Calculated properties

PBEsol ΔSCF on r2SCAN+rVV10 geometries predicts that an F atom (in F3S; bonded to S; one of 3 alike) of reacted SF4 (split into F3S (on Ru) and F (on Ru)) on (0001) face of ruthenium with 25% of its hcp hollows filled by oxygen in a 2×2 superstructure (surface coverage 0.99 nm⁻²) (remark: its lab check passed, but had no case like this; other products may be lower) has a BE(F 1s) relative to the Fermi edge with single-line experimental calibration of 686.04 eV. PBEsol ΔSCF on r2SCAN+rVV10 geometries predicts that an F atom (in F5Mo; bonded to Mo, and to Ni of the surface) of reacted MoF6 (split into F4Mo (on Ni and Si) and 2 × F (on Si)) on bare NiSi(010), in the setting Pnma, whose b is the shortest axis (coverage 0.89 per nm²) (remark: its lab check passed, but had no case like this; the thin slab distorts; the surface is metastable, as it has a lower form; other products may be lower) has a BE(F 1s) relative to the Fermi edge with single-line experimental calibration of 684.11 eV. PBEsol ΔSCF on r2SCAN+rVV10 geometries predicts that a surface F atom (bonded to Si; level with the surface's top heavy atom; one of 7 alike) of α-quartz SiO2(0001) with 9.7 F per nm² (remark: its lab check passed, but had no case like this) has a F 1s binding energy (referenced to the vacuum level, calibrated to one measured line) of 693.37 eV. HSE06 ΔSCF on r2SCAN+rVV10 geometries gives an F atom (bonded to Si; one of 2 alike) of intact adsorbed SiF4 on hydroxyl-covered monoclinic HfO2(-111) with OH densities of 2.3 nm⁻² (terminal) and 2.3 nm⁻² (bridging) (surface coverage 0.76 nm⁻²) (remark: its lab check passed, but had no case like this) a F 1s core-electron binding energy (CEBE) from the adsorbate-free substrate's vacuum level on a scale anchored to one measured line of 690.47 eV. PBEsol ΔSCF on r2SCAN+rVV10 geometries gives a surface F atom (bonded to Al, and to Si of the adsorbate; 0.1 Å below the adsorbate-free surface's top heavy atom) beside reacted SiF4 (split into F3Si (on Al, F and O) and F (on Al)) on amorphous Al2O3 with 7.2 F atoms/nm² (surface coverage 0.90 nm⁻²) (remark: its lab check passed, but had no case like this; one small patch, and a learned potential made the glass; the surface is metastable, as it has a lower form; other products may be lower) a F 1s core-electron binding energy (CEBE) from the adsorbate-free substrate's vacuum level on a scale anchored to one measured line of 693.10 eV. RPBE ΔSCF on r2SCAN+rVV10 geometries gives an F atom (bonded to W; F-W 1.88 Å) of intact adsorbed WF6 on pristine NiAl(110) (surface coverage 1.08 nm⁻²) (remark: its lab check passed, but had no case like this; partly dissociated, with a bond stretched by over 18%; may be in another magnetic state; at best metastable, as a reacted form is lower) a BE(F 1s) relative to the Fermi edge with single-line experimental calibration of 683.84 eV. PBEsol ΔSCF on r2SCAN+rVV10 geometries gives an F atom (bonded to N; one of 3 alike) of intact adsorbed NF3 on pristine RuAl(110) (surface coverage 1.00 nm⁻²) (remark: its lab check passed, but had no case like this; at best metastable, as a reacted form is lower) a BE(F 1s) relative to the Fermi edge with single-line experimental calibration of 685.20 eV. HSE06 ΔSCF on r2SCAN+rVV10 geometries gives a surface F atom (bonded to H and Al; donating an H bond to Cl; level with the adsorbate-free surface's top heavy atom) beside reacted HCl (split into Cl (on Al) and H (on F)) on AlN(0001) with 3/4 ML of F (1 ML = one per top-layer Al atom) (surface coverage 1.00 nm⁻²) (remark: its lab check passed, but had no case like this; the slab has an unscreened polarization field; the slab's own field lowers the top's lines by roughly 0.55 eV against the substrate's; other products may be lower) a F 1s core-electron binding energy (CEBE) from the adsorbate-free substrate's vacuum level on a scale anchored to one measured line of 693.40 eV. PBEsol ΔSCF on r2SCAN+rVV10 geometries predicts that an F atom (bonded to 3 Mo of the surface; one of 3 alike) of reacted ClF3 (split into Cl (on Mo) and 3 × F (on Mo)) on bare (110)-oriented molybdenum surface (surface coverage 0.89 nm⁻²) (remark: its lab check passed, but had no case like this; other products may be lower) has a BE(F 1s) relative to the Fermi edge with single-line experimental calibration of 684.72 eV. r2SCAN ΔSCF on r2SCAN+rVV10 geometries predicts that an F atom (bonded to Mo, and to Ir of the surface; one of 2 alike) of intact adsorbed MoF6 on Ir(111) slab with a p(2×2) array of O adatoms in threefold fcc positions (¼ monolayer) (surface coverage 0.98 nm⁻²) (remark: its lab check passed, but had no case like this; partly dissociated, with a bond stretched by over 18%; a bond of the surface opens) has a BE(F 1s) relative to the Fermi edge with single-line experimental calibration of 682.85 eV.